{"compound": "boundary diffusion of S along the Σ5 (001) TGB in face-centered cubic Cu", "method": "r²SCAN", "remark": "this method missed its lab check", "activation energy for migration of the S–vacancy pair on Cu sites along [-130] [eV]": 0.53}
{"compound": "the gas-phase protolysis Ti(OH)3Br + H2O → Ti(OH)4 + HBr", "method": "transition-state theory with Eckart tunneling on PW6B95-D3(BJ)//ωB97X-D3(BJ)", "remark": "the same calculation in ωB97M-V missed its lab check on rates", "log10 of the bimolecular rate constant in cm³/(molecule·s) at 100 °C (high-pressure limit)": -17.0, "log10 of the bimolecular rate constant in cm³/(molecule·s) at 200 °C (high-pressure limit)": -16.3, "log10 of the bimolecular rate constant in cm³/(molecule·s) at 300 °C (high-pressure limit)": -15.9, "log10 of the bimolecular rate constant in cm³/(molecule·s) at 400 °C (high-pressure limit)": -15.5}
{"compound": "bare a-Al2O3 surface", "system": "O atom (in C5H7O2; bonded to C, and to Al of the surface; one of 2 alike) of reacted acetylacetone (enol) (split into C5H7O2 (on Al) and H (on O)), coverage = 0.90/nm2", "method": "HSE06 ΔSCF on r2SCAN+rVV10 geometries", "remark": "one small patch, and a learned potential made the glass; other products may be lower", "EB(O 1s) (adsorbate-free surface E_vac = 0, calibrated to one experimental line) [eV]": 538.24, "XPS chemical shift of O 1s from the substrate component [eV]": 1.41}
{"compound": "α-cristobalite SiO2(101) with a single-silanol surface concentration of 4.9 × 10¹⁴ cm⁻²", "system": "reaction O-AlH2(NEtMe2)* + H2O → O-AlH(OH)(NEtMe2)* + H2 (co-reactant's ligand exchange; following O-H* + AlH3(NEtMe2) → O-AlH2(NEtMe2)* + H2; the grafted Al is bonded to one O of the surface), cell area 1.63 nm²", "method": "rev-vdW-DF2//r2SCAN+rVV10", "remark": "not checked against measurements", "E_ads before reaction (negative = bound) [eV]": -0.71, "overall reaction energy ΔE (isolated reactants → isolated products) [eV]": -1.53, "reaction energy ΔE from non-interacting reactants to adsorbed products, desorption not included [eV]": -1.60, "desorption energy of the gas-phase product [eV]": 0.07}
{"compound": "HfO2 on SiO2 (both amorphous)", "system": "O vacancy with added 2 H (charge +4; 0.3 Å into the amorphous HfO2 from the interface; nearest its centre are H at 2.2 Å, O at 2.3 Å and O at 2.3 Å) in a stack", "method": "PBEsol on HSE06 geometries", "remark": "atoms' shifts narrowly missed their lab check; one small model of the interface; includes a wider rearrangement of the stack; an unsure alignment; the passivant doesn't stay bonded at the defect", "defect-induced initial-state Hf 4f core-level shift for one atom 3.5 Å from the defect center [eV]": 0.83, "defect-induced initial-state O 1s core-level shift for one atom 4.2 Å from the defect center [eV]": 0.91, "defect-induced initial-state Hf 4f core-level shift for one atom 4.3 Å from the defect center [eV]": 0.79, "defect-induced initial-state Si 2p core-level shift for one atom 4.6 Å from the defect center [eV]": 1.22, "defect-induced initial-state Hf 4f core-level shift for one atom 4.7 Å from the defect center [eV]": 0.59, "defect-induced initial-state O 1s core-level shift for one atom 5.3 Å from the defect center [eV]": 0.99}
{"compound": "Ir atom dissolved interstitially in amorphous La2O3", "system": "most stable site in each amorphous cell, cell-averaged", "method": "DD-PBE0 on r2SCAN geometries", "remark": "not checked against measurements; a learned potential made the glass", "charge-state transition level (+3/+2) referenced to the VBM [eV]": 2.25, "charge-state transition level (+2/+1) referenced to the VBM [eV]": 2.83}
{"compound": "initially bare Si(100), with buckled dimers (p(2×2)), then modified (added H: 8.5 per nm²)", "system": "recoil ejection of H from the surface, kick along the outward normal to the H atom, which has 1 H-Si bond to the surface and is outermost, 1.18 nm² cell at 0 K", "method": "r2SCAN+rVV10 on r2SCAN geometries", "remark": "the same calculation in r2SCAN missed its lab check on differences between elements' cohesive energies", "unrelaxed removal energy of neutral H (all atoms fixed) [eV]": 3.52}
{"compound": "uncovered (0001) face of cobalt", "system": "C atom (bonded to H, 2 C and Ru; C-C 1.42 Å, C-Ru 2.20 Å; one of 6 alike) of intact adsorbed (benzene)(1,3-cyclohexadiene)ruthenium, coverage = 1.19/nm2", "method": "RPBE ΔSCF on r2SCAN+rVV10 geometries", "remark": "its lab check passed, but had no case like this; partly dissociated, with a bond stretched by over 18%; a charge-transfer final state, so the main line may lie higher", "C 1s BE (vs. EF, one-point calibration to experiment) [eV]": 285.01}
{"compound": "the reaction Zr(N(CH3)2)3(Cp)* + H* → Zr(N(CH3)2)2(Cp)* + HN(CH3)2* on Al-terminated D023-ZrAl3(110)", "method": "harmonic transition-state theory on optB88-vdW//rev-vdW-DF2", "remark": "the same calculation in rev-vdW-DF2 missed its lab check on barriers; the saddle is only one stage's, and another may be higher; DFT didn't follow the whole path", "log10 of the forward reaction rate per site in s⁻¹ at unit coverages and 200 °C": 0.3, "log10 of the forward reaction rate per site in s⁻¹ at unit coverages and 300 °C": 2.5, "log10 of the forward reaction rate per site in s⁻¹ at unit coverages and 400 °C": 4.1, "log10 of the reverse rate constant in s⁻¹ at 300 °C, per site at unit coverages": -7.1}
{"compound": "Rh", "space_group": "Fm-3m", "system": "randomly placed Re atoms on Rh sites, concentration of 2.9 per 100 host sites", "method": "LDA on PBEsol geometries", "DOS at EF [states/(eV atom)]": 1.2}
{"compound": "β-Si3N4", "space_group": "P63/m", "system": "P on Si's site next to Ti on Si's site, charge -2, spin 1/2, about C1 symmetry, nucleus: N with 1 P at 1.66 Å, 1 Si at 1.69 Å and 1 Ti at 1.94 Å, 1.94 Å from the atom with the most spin", "method": "HSE06", "PAW-sphere p spin population of the atom [electrons]": -0.009}
{"compound": "MoCl3F + HF → MoCl2F2 + HCl (gas-phase protonolysis)", "method": "ωB97X-D3(BJ)", "Mo–Cl interatomic distance for the bond that reacts in the first reactant [angstrom]": 2.23, "BO_Mayer(Mo–Cl) of the reacting bond in reactant 1": 1.12, "q(Mo) (Hirshfeld, reactant 1) [e]": 0.71, "reacting H-F bond distance in reactant 2 [angstrom]": 0.93, "BO_Mayer(H–F) of the reacting bond in reactant 2": 0.97}
{"compound": "amorphous Ga-Zn oxide (Ga:Zn = 5:1)", "system": "Ga atom (neighbours O at 1.87, 1.89 and 1.94 Å; H at 1.54 Å; nearest metal Ga at 3.04 Å; 1.54 Å from the defect) at an O vacancy with one H 2.0 Å away (charge -1; as H on metal; the missing O was bonded to 3 Ga; the metals nearest to the vacant site are Ga at 1.2 Å, Ga at 1.5 Å, Ga at 2.9 Å, Ga at 3.3 Å and Ga at 3.5 Å)", "method": "HSE06 ΔSCF on r2SCAN geometries", "remark": "not checked against measurements; a learned potential made the glass; metals trap two of the electrons; includes a lasting rearrangement of the glass; without the cell's charged background, about 0.2 eV higher per unit of positive charge", "Ga 2p core-level binding energy shift relative to the Ga average in the defect-free film [eV]": -0.09}
{"compound": "amorphous Ga-Zn mixed oxide with a molar Ga-to-Zn ratio of 1:5", "system": "O atom (bonded to 1 Ga and 3 Zn at 1.88 to 2.07 Å), no defects, quench #5", "method": "HSE06 on r2SCAN geometries", "remark": "such values missed their lab check; a learned potential made the glass", "¹⁷O quadrupole coupling constant (C_Q) [MHz]": -2.76}
{"compound": "amorphous In-Ga-Zn-O (In:Ga:Zn = 2:3:1)", "system": "O atom (bonded to 2 Ga and 1 Zn; 3.14 Å from the defect) at an O vacancy (charge +2; the missing O was bonded to 2 In and 2 Ga; nearest metals Ga at 2.4 Å, In at 2.5 Å, Ga at 2.6 Å, In at 2.9 Å and In at 3.6 Å)", "method": "r²SCAN", "remark": "not checked against measurements; a learned potential made the glass; without the cell's charged background, about 0.2 eV higher per unit of positive charge; with the core hole its sign may differ", "initial-state chemical shift of the O 1s binding energy from its mean in the defect-free film [eV]": 0.21, "initial-state O 1s core-level binding energy shift relative to the same atom in the defect-free structure [eV]": 0.60}
{"compound": "amorphous phase of Hf2Si2O5N2", "system": "reaction Si-N + HBr → Si-Br + H-N of one molecule with one Si-N bond, at one 1.75 Å bond picked for a low transition state and as typical, with the attacked Si bonded to 2 O and 2 N, and the leaving N to 3 Si at angles of 110° and 120° to the bond, before the molecule comes", "method": "r2SCAN+rVV10", "remark": "a learned potential made the glass", "net charge on the attacked Si by Bader partitioning [e]": 3.15, "Bader charge of the leaving nitrogen [e]": -2.30}
{"compound": "ScAl3", "space_group": "Pm-3m", "system": "O_i–V_Sc pair", "method": "LAK + defect scattering theory", "remark": "not checked against measurements", "dρ_0/dc (c → 0) [μΩ cm per at.%]": 26.0}
{"compound": "w-AlN", "system": "As_Al defect, total spin moment of 1 μB in the +1 charge state and 0 μB in the 0 charge state", "method": "r²SCAN", "remark": "one charge is never the lowest (negative U)", "offset ΔQ of the potential energy curve minima for charge states +1 and 0 [amu^½ Å]": 4.18, "maximum atomic displacement between charge states +1 and 0 [angstrom]": 0.81}
{"compound": "Ru", "space_group": "P63/mmc", "system": "B-H pair (interstitial B and interstitial H), supercell: 96 sites, separation: 2.72 Å, shared host neighbors: 2, Ru neighbors: 6 for B, 6 for H", "method": "r²SCAN", "remark": "not checked against measurements", "binding energy (positive for attraction) [eV]": -0.026}
{"compound": "IrSi", "space_group": "Pnma", "system": "free-standing 1.07 nm diameter [001] nanowire, 40 atoms per repeat, as Ir20Si20, 300 K, current along the wire, by projection on atomic spheres", "method": "r²SCAN", "G_undercoordinated/G_total (ballistic) [%]": 69.0}
{"compound": "beta-Ga2O3", "space_group": "C2/m", "system": "Be on Ga's site next to Mg on Ga's site, charge -1, spin 1/2, on the Ga site with 4 O at a mean 1.84 Å and the Ga site with 6 O at a mean 2.00 Å, about C1 symmetry, nucleus: Ga with 4 O at 1.83 to 1.86 Å, 3.53 Å from the atom with the most spin", "method": "DD-PBE0 on HSE06 geometries", "remark": "the isotropic part lacks core polarization", "⁶⁹Ga isotropic hyperfine coupling [MHz]": -11.2, "b(⁶⁹Ga) (axial hf term, A∥ = a + 2b) [MHz]": 0.40}
{"compound": "reaction RhF6* → RhF5* + F* on Si-terminated MnP-type RhSi(011) (axes b < a < c) precovered with 7.6 CH3 per nm²", "system": "supercell area of 1.58 nm²", "method": "harmonic transition-state theory on RPBE//rev-vdW-DF2", "remark": "the layer rearranges into a higher form than its reference, and a lower one may exist; the search may have missed a lower arrangement of the layer; any barrier to entering the layer is left out; may be too fast, as any rise to the separated fragments isn't counted", "common logarithm of the reaction probability per surface collision from the gas phase at 300 °C, layer blocking not included": 0.0}
{"compound": "amorphous Ga-Zn mixed oxide with a molar Ga-to-Zn ratio of 1:1", "system": "Zn atom (bonded to 4 O; 3.68 Å from the defect) at an O vacancy (charge +2; the missing O was bonded to 2 Ga and 1 Zn; nearest metals Ga at 1.8 Å, Zn at 2.5 Å, Ga at 2.6 Å, Ga at 2.7 Å and Ga at 3.4 Å)", "method": "r²SCAN", "remark": "such values missed their lab check; a learned potential made the glass; includes a lasting rearrangement of the glass", "⁶⁷Zn quadrupolar coupling constant C_Q [MHz]": -14.3, "asymmetry parameter η of the electric field gradient tensor": 0.64}
{"compound": "C2H5 adsorbed on ethylbenzene-precovered Mo(110) (1.7 PhEt/nm²)", "system": "1.75 nm² cell, PhEt: ethylbenzene", "method": "optB88-vdW//rev-vdW-DF2", "remark": "the same calculation in rev-vdW-DF2 missed its lab check on clean surfaces; the search may have missed a lower arrangement of the layer", "formation energy referenced to gas-phase CH4 and H2 [eV]": 0.62}
{"compound": "Ge(111):H (1 H per top Ge)", "system": "etch step (*Ge)SiH2F + HF(g) → *GeH + SiH2F2(g) (HF breaking the last Si-Ge back bond), cell area 1.25 nm²", "method": "transition-state theory on HSE06-D3(BJ)//r2SCAN+rVV10 with a ωB97M-V cluster correction", "remark": "r2SCAN+rVV10 missed its lab check on barriers", "log10 of the forward rate per vacant site (s⁻¹) from the gas at a reactant partial pressure of 1 Torr and 25 °C": -17.9, "log10 of the forward rate per vacant site (s⁻¹) from the gas at a reactant partial pressure of 1 Torr and 250 °C": -9.2, "log10 of the forward rate per vacant site (s⁻¹) from the gas at a reactant partial pressure of 1 Torr and 600 °C": -4.5, "log₁₀[k(25 °C)/s⁻¹] for reaction from the adsorbed complex": -12.4, "log₁₀[k(250 °C)/s⁻¹] for reaction from the adsorbed complex": -2.1}
{"compound": "reaction Al(N(CH3)2)(dmap)* → Al(N(CH3)2)* + dmap* on Al/Cu-terminated η2-CuAl(001) (axes b < c < a)", "system": "dmap: 1-dimethylamino-2-propoxide", "method": "r2SCAN+rVV10//rev-vdW-DF2", "remark": "the same calculation in rev-vdW-DF2 missed its lab check", "barrier height from the adsorbed reactant to the transition state [eV]": 2.19}
{"compound": "cubic GaAs", "system": "Be_Ga–V_Ga pair, total spin moment of 2 μB in the -2 charge state and 1 μB in the -3 charge state", "method": "HSE06", "remark": "the pair isn't bound at some charges; from an extrapolated curve; such barriers missed their lab check, and real ones can be far lower", "ΔEb for electron capture, q = -2 (classical, from potential energy curves along the configuration coordinate) [eV]": 0.20}
{"compound": "monoclinic HfO2", "system": "W_Hf–V_O pair, O sublattice position coordinated by 3 Hf atoms, mean separation 2.08 Å, total spin magnetization 2 μB (charge state -2), 1 μB (charge state -3)", "method": "DD-r2SCAN", "remark": "the spin is unsure; such barriers missed their lab check, and real ones can be far lower", "ΔEb for electron capture, q = -2 (classical, from potential energy curves along the configuration coordinate) [eV]": 0.01, "Eb (Marcus), electron capture, q = -2 [eV]": 0.01}
{"compound": "GaSb", "space_group": "F-43m", "system": "Si on Sb's site at the Ga core of the 90° Shockley partial, Burgers vector 1/6⟨112⟩, line along ⟨110⟩, glide plane (111), core structure: glide set, with the double-period reconstruction, one defect per 17.3 Å of line", "method": "r²SCAN", "remark": "this method missed its lab check in Si; includes the potential of a charged line, which depends on the cell", "binding energy to the dislocation (positive = attractive) at a Fermi level 0.07 eV above the VBM [eV]": -0.14, "binding energy to the dislocation (positive = attractive) at a Fermi level 0.37 eV above the VBM [eV]": -0.21}
{"compound": "a shorted capacitor of tetragonal (P4mm) KNbO3 (001) between VN(001) electrodes", "system": "16 cation planes thick, ending in NbO2 below and KO above, rock-salt VN strained to fit the film, started as one domain, polarized away from the top interface, at the interface that the polarization points toward", "method": "r2SCAN+rVV10", "remark": "not checked against measurements", "number of contacts from film Nb to electrode V, normalized by interface area [per nm²]": 25.4, "shortest contact distance between film Nb and electrode V atoms [angstrom]": 2.81, "average contact length d_avg from niobium in the film to vanadium in the electrode [angstrom]": 2.84}
{"compound": "amorphous In-Ga oxide (In:Ga = 1:5)", "system": "O atom (bonded to 3 Ga; 2.57 Å from the defect) at an O vacancy holding one H (charge +1; as H on metal; the missing O was bonded to 3 Ga; nearest metals Ga at 1.8 Å, Ga at 2.0 Å, Ga at 2.1 Å, Ga at 3.1 Å and Ga at 3.6 Å)", "method": "r²SCAN", "remark": "not checked against measurements; a learned potential made the glass; without the cell's charged background, about 0.2 eV higher per unit of positive charge; with the core hole its sign may differ", "initial-state chemical shift of the O 1s binding energy from its mean in the defect-free film [eV]": -0.04, "initial-state O 1s core-level binding energy shift relative to the same atom in the defect-free structure [eV]": -0.12}
{"compound": "adsorption of CHF3 on bare hexagonal La2O3(0001)", "system": "not dissociated, surface concentration 0.83E14 cm-2", "method": "r2SCAN+rVV10", "net Bader charge of the adsorbate [e]": -0.03, "E_vac(after adsorption) − E_vac(before adsorption) [eV]": 0.04}